Simulation summary

formula, symmetry, case, theory, remark, result
ferroelectric orthorhombic hafnium dioxide, -, "Ti_Hf–O_i complex, ground-state structure at each charge state q", DFT (r2SCAN), not checked against measurements, "relaxation volume (charge +2, Fermi level at the valence band top) 3.0 Å³; relaxation volume (charge +2, Fermi level at the conduction band bottom) 6.5 Å³; slope of the formation energy with tensile biaxial strain in the (001) plane (charge +2, Fermi level at the valence band top) -63 meV/%; slope of the formation energy with tensile strain under uniaxial stress along [100] (charge +2, Fermi level at the valence band top) -57 meV/%"
zinc-blende Si0.5Ge0.5, F-43m, "F_i–O_i complex, ordered alloy, lowest-energy configuration for each charge state", hybrid DFT (HSE06), not checked against measurements, "relaxation volume (charge -1, Fermi level at the valence band top) 15.5 Å³; relaxation volume (charge -1, Fermi level at the conduction band bottom) 18.2 Å³; slope of the formation energy with tensile biaxial strain in the (001) plane (charge -1, Fermi level at the valence band top, minimum over orientations) -114 meV/%; slope of the formation energy with tensile biaxial strain in the (001) plane (charge -1, Fermi level at the valence band top, maximum over orientations) -102 meV/%; slope of the formation energy with tensile strain under uniaxial stress along [110] (charge -1, Fermi level at the valence band top, minimum over orientations) -102 meV/%; slope of the formation energy with tensile strain under uniaxial stress along [110] (charge -1, Fermi level at the valence band top, maximum over orientations) 3 meV/%"
wurtzite aluminum nitride, -, "Ti_Al defect, ground-state structure at each charge state q", DD-r2SCAN, not checked against measurements, "relaxation volume (charge -1, Fermi level at the valence band top) 7.8 Å³; relaxation volume (charge -1, Fermi level at the conduction band bottom) 0.8 Å³; slope of the formation energy with tensile biaxial strain in the (001) plane (charge -1, Fermi level at the valence band top) -340 meV/%; slope of the formation energy with tensile strain under uniaxial stress along [100] (charge -1, Fermi level at the valence band top) -121 meV/%"
monoclinic zirconium oxide, -, "C_O–H_i complex, ground-state structure at each charge state q", DD-r2SCAN, not checked against measurements, "relaxation volume (charge +1, Fermi level at the valence band top) 1.9 Å³; relaxation volume (charge +1, Fermi level at the conduction band bottom) 2.2 Å³; slope of the formation energy with tensile biaxial strain in the (001) plane (charge +1, Fermi level at the valence band top) -104 meV/%; slope of the formation energy with tensile strain under uniaxial stress along [100] (charge +1, Fermi level at the valence band top) -1 meV/%"